Computed values

Formula	Space group	Functional	Remark	Result
Ni5GeO4(BO3)2	Pnma	r2SCAN+U	-	formation energy -1.80 eV atom⁻¹
SrAg2Au4(2 1 1) slab	I4/mmm	r²SCAN	-	surface energy γ 0.82 J/m²
dihafnium silicide	I4/mcm	r²SCAN	-	shear elastic modulus 109 GPa; Young's modulus E 263 GPa
HgCdSn2Sb4	I-4	r2SCAN+rVV10	-	shear elastic modulus 20 GPa; Young's modulus E 53 GPa
Zn5In2S8	I-4m2	Boltzmann equation in the hybrid HSE06	-	fractional contribution of the wave-like channel to κph at room temperature (BTE, HSE06 force constants) 1.79 %; lattice thermal conductivity anisotropy ratio κ_max/κ_min at room temperature (BTE, HSE06) 1.07; smallest eigenvalue of κ_lat (HSE06, phonon BTE, T = 300 K) 9.82 W/m·K; mean ratio of phonon linewidth to phonon frequency at room temperature from the Boltzmann equation with HSE06 force constants 1.55 %; Tr(κph)/3 at room temperature at the HSE06 level 10.1 W/m·K
copper aluminate	I41/amd	r2SCAN+U	without scattering by spins	lattice thermal conductivity along the a axis at room temperature from the Boltzmann transport equation with r2SCAN+U 5.99 W/m·K; lattice thermal conductivity along the b axis at room temperature (BTE, r2SCAN+U) 5.99 W/m·K; κL along c at room temperature (r2SCAN+U, phonon BTE) 6.78 W/m·K; largest eigenvalue of κ_lat (r2SCAN+U, phonon BTE, T = 300 K) 6.78 W/m·K; average lattice thermal conductivity of the isotopically pure crystal at room temperature (BTE, r2SCAN+U) 6.27 W/m·K
Sm3WO6(BO3)	P63	HSE06	4f levels left out	calculated Eg (direct) 4.93 eV; calculated fundamental gap including spin–orbit effects 4.84 eV
AgInTeSe	Cc	HSE06	-	calculated Eg (direct) 0.92 eV; calculated fundamental gap including spin–orbit effects 0.78 eV